First-principles data

r2SCAN predicts that SrPd2F8 (C2/m) has a mh* (∥ c) of 0.89 m0, a mh* (⊥ bc plane) of 17 m0 and a hole mass along the b-axis of 31 m0.

r2SCAN predicts that Tl2Ra2Cu2HgO8 (I4mm) has a valence-band hole effective mass within the ab plane of 1.8 m0.

r²SCAN+rVV10 gives C6H8BKN4 (Cmc21) a mh* (∥ c) of 13 m0, an a-axis hole effective mass of 20 m0 and a hole mass along the b-axis of 29 m0.

r²SCAN+rVV10 predicts that TaMoS4 (Cm) has a mh* (∥ c) of 0.69 m0, a hole mass along the b-axis of 0.74 m0 and a mh* (⊥ bc plane) of 15 m0.

r2SCAN gives NaCuC2 (P4/mmm) a valence-band hole effective mass within the ab plane of 1.6 m0 and a mh* (∥ c) of 1.4 m0.

r²SCAN+rVV10 gives Zn2TeSe (Cm) a hole mass along the b-axis of 0.17 m0, a hole effective mass at 24° from the c* axis of 0.69 m0 and a hole effective mass mh* at 24° from [100] of 4.2 m0.

r2SCAN gives Tl3DyAs2O6 (P-3m1) a valence-band hole effective mass within the ab plane of 1.9 m0 and a mh* (∥ c) of 0.63 m0.

r²SCAN+rVV10 predicts that AlHTe (P1) has a hole effective mass at 16° from the c* axis of 2.1 m0, a hole effective mass at 10 degrees from the direction perpendicular to the bc plane of 3.1 m0 and a hole effective mass mh* at 15° from [010] of 3.1 m0.

r2SCAN predicts that AgCuS (Cmcm) has an a-axis hole effective mass of 0.24 m0, a hole mass along the b-axis of 0.81 m0 and a mh* (∥ c) of 2.5 m0.

r2SCAN gives Bi3(O2)(PO4)3 (C2) a hole mass along the b-axis of 45 m0.

r²SCAN+rVV10 predicts that α-P4S4 (C2/c) has a hole effective mass mh* at 10° from [100] of 0.83 m0, a hole mass along the b-axis of 1.3 m0 and a hole effective mass at 10° from the c* axis of 3.2 m0.

r²SCAN+rVV10 predicts that Tl2TeAt4 (I4/mmm) has a valence-band hole effective mass within the ab plane of 2.2 m0 and a mh* (∥ c) of 1.1 m0.

r²SCAN+rVV10 predicts that Cs2NpBr8 (C2/m) has a hole effective mass mh* at 3° from [100] of 2.5 m0, a hole mass along the b-axis of 17 m0 and a hole effective mass at 3° from the c* axis of 43 m0.

r²SCAN+U predicts that PbFeCr2F8 (P-1) has an effective hole mass 13° away from the [011] direction of 11 m0 and an effective hole mass 24° away from the [11−1] direction of 27 m0.

r²SCAN+U predicts that Rh2O3(II)-type Cr2O3 has an a-axis hole effective mass of 8.5 m0, a hole mass along the b-axis of 9.1 m0 and a mh* (∥ c) of 16 m0.

r2SCAN predicts that hexagonal Rb2GeF6 (P63mc) has a valence-band hole effective mass within the ab plane of 28 m0 and a mh* (∥ c) of 30 m0.

r2SCAN gives Rb2SiH2F4 (C2/m) a hole effective mass at 14 degrees from the direction perpendicular to the bc plane of 5.5 m0, an effective mass of holes at 14° to the c-axis of 8.9 m0 and a hole mass along the b-axis of 18 m0.

r²SCAN+rVV10 gives Na3BaSr2BiAs2 (Amm2) an a-axis hole effective mass of 0.21 m0, a mh* (∥ c) of 2.5 m0 and a hole mass along the b-axis of 2.7 m0.

r²SCAN+rVV10 gives SnSO4 (P-1) a hole effective mass at 17° from the c* axis of 0.70 m0, an effective hole mass 19° away from the [110] direction of 1.6 m0 and an effective hole mass 24° away from the [1−10] direction of 1.9 m0.

r²SCAN+rVV10 gives Rb2Ni2UTe4 (P-1) an a-axis hole effective mass of 0.54 m0, an effective hole mass 12° away from the [1−1−1] direction of 19 m0 and an effective hole mass 12° away from the [01−1] direction of 44 m0.

r²SCAN+rVV10 predicts that C12H14N2OS (P-1) has a hole effective mass mh* at 18° from [010] of 4.2 m0, an effective hole mass 12° away from the [10−1] direction of 20 m0 and an effective hole mass 27° away from the [111] direction of 32 m0.

r²SCAN+U predicts that CuCr2(P2O7)2 (P21/c) has a hole mass along the b-axis of 2.6 m0.

r2SCAN predicts that AgAlP2O7 (P21/c) has an effective hole mass 13° away from the [10−1] direction of 14 m0, an effective hole mass 3° away from the [101] direction of 37 m0 and a hole mass along the b-axis of 44 m0.

r2SCAN predicts that BaAgF4 (C2/c) has a mh* (∥ c) of 3.0 m0 and a hole mass along the b-axis of 6.2 m0.

r2SCAN predicts that NaIrTl2H6 (P-3m1) has a valence-band hole effective mass within the ab plane of 3.9 m0 and a mh* (∥ c) of 1.9 m0.

r2SCAN gives TlAg2AlF6 (R-3) a valence-band hole effective mass within the ab plane of 11 m0 and a mh* (∥ c) of 2.9 m0.

r2SCAN gives In2Si2O7 (C2/m) a hole effective mass mh* at 2° from [100] of 2.5 m0, a hole effective mass at 2° from the c* axis of 13 m0 and a hole mass along the b-axis of 20 m0.

r²SCAN+rVV10 gives Ca(H2PO2)2 (C2/c) a hole effective mass mh* at 15° from [100] of 1.6 m0, a hole effective mass at 15° from the c* axis of 5.3 m0 and a hole mass along the b-axis of 8.4 m0.

r2SCAN predicts that KLaP4O12 (P21) has a hole mass along the b-axis of 3.3 m0, an effective hole mass 3° away from the [10−1] direction of 6.4 m0 and an effective hole mass 9° away from the [101] direction of 26 m0.

r²SCAN+U gives BaNi2(PO4)2 (R-3) a valence-band hole effective mass within the ab plane of 3.3 m0.

r²SCAN+rVV10 predicts that KCdIrCl6 (P312) has a valence-band hole effective mass within the ab plane of 5.5 m0 and a mh* (∥ c) of 4.9 m0.

r²SCAN+rVV10 gives PbO (Cmce) a mh* (∥ c) of 1.2 m0, an a-axis hole effective mass of 2.2 m0 and a hole mass along the b-axis of 2.4 m0.